Compound  Symmetry  Functional  Result
Cu2Y2O5  C2/m, no. 12  r²SCAN+U  avg. Bader vol. (Y) 12.1 Å3; avg. Bader vol. (Cu) 11.2 Å3; avg. Bader vol. (O) 12.6 Å3
ordered PdGa0.5Al0.5  P21, no. 4  r²SCAN  interband ε_2 at 0.5 eV 22; interband ε_2 at 0.75 eV 48; interband ε_2 at 1 eV 35; interband ε_2 at 1.25 eV 26; interband ε_2 at 1.5 eV 23; interband ε_2 at 2 eV 21
Ag2SbAsTe4  P2/m, no. 10  r²SCAN+rVV10  formation enthalpy -0.04 eV atom⁻¹
C12H11AgF3N3O3S2  P-1, no. 2  r²SCAN+rVV10  electron occupation of the 2p subshell per nitrogen atom 3.6; barycentre of the filled part of the N 2p band referenced to the valence band edge E_v -4.69 eV; electron occupation of the 1s subshell per hydrogen atom 0.7; barycentre of the filled part of the H 1s band referenced to the valence band edge E_v -5.87 eV; electron occupation of the 3p subshell per sulfur atom 2.6; barycentre of the filled part of the S 3p band referenced to the valence band edge E_v -3.98 eV